Computed values

monoclinic YAgGa (C2/m) / HSE06 / calculated band-gap energy: 0.00 eV
Sr3Ca5Ni2S12 (R32), -2.4% biaxial strain in the (11-20) plane, other dimensions held / HSE06 / calculated band-gap energy: 0.95 eV
monoclinic Sc6GeTe4S (C2/m) / optB88-vdW / calculated band-gap energy: 0.00 eV
CdAc2O4 (I4/mmm) / HSE06 / calculated band-gap energy: 2.03 eV
orthorhombic PdSiSe (Pca2_1) / HSE12 / calculated band-gap energy: 0.53 eV
InNbS3 (P21/m), +0.5% biaxial strain in the (100) plane / r2SCAN+D3(BJ) / calculated band-gap energy: 0.00 eV
monoclinic C3H6N6O5 (P2_1/c) / TM / calculated band-gap energy: 2.17 eV
tetragonal Ni6CuAgGa4 (I4/mmm), +1% biaxial strain in the (100) plane / PBEsol / calculated band-gap energy: 0.00 eV
TiSeS4 (P2/m) / TASK / calculated band-gap energy: 0.80 eV
triclinic C6H10INO2 (P-1), at 2 GPa / DD-r2SCANH / calculated band-gap energy: 6.40 eV
hexagonal LuGa2 (P6/mmm) / r2SCAN+SOC / calculated band-gap energy: 0.00 eV
Pt2HfGe2 (I4/mmm) / r2SCAN / calculated band-gap energy: 0.00 eV